Simulation summary

Task: estimate the HSE12 result for ordered MgS0.5Te0.5 [R3m].
Answer: calculated minimum direct band gap 2.590 eV

Q: What does DFT (PBEsol) give for Au2Mg3 [R-3m] (on the lattice of Au2Ag3)?
A: The calculated electronic band gap is 0.00 eV.